{"formula": "α-quartz SiO2(0001) with 9.7 F per nm²", "case": "etch step (*O)SiF3 + HF(g) + H2O(g) → *OH + H2O(g) + SiF4(g) (HF breaking the last Si-O back bond, with H2O as the proton's relay; once the site has reacted with 1 HF), 1.44 nm² cell", "xc": "HSE06-D3(BJ)//r2SCAN+rVV10 with a CCSD(T) cluster correction", "remark": "r2SCAN+rVV10 missed its lab check on barriers; a higher saddle may lie on the way; the saddle covers only a later part of the step", "E_act (adsorbed reactants → TS) [eV]": 1.15, "ΔETS vs. isolated reactants [eV]": 0.51, "overall reaction barrier, taken as the greatest climb from any state to a later one on the energy profile including desorption [eV]": 1.15}
{"formula": "clean Si(001)-2×1", "case": "reaction GeH4(g) → GeH3* + H* (dissociative adsorption) at neighbouring atoms of two dimers in one row (bare Si and bare Si), 2.36 nm² cell", "xc": "RPBE//r2SCAN+rVV10", "remark": "r2SCAN+rVV10 missed its lab check on barriers", "barrier height referenced to the adsorbed state [eV]": 0.40, "energy of the transition state above the separated reactants [eV]": 0.36}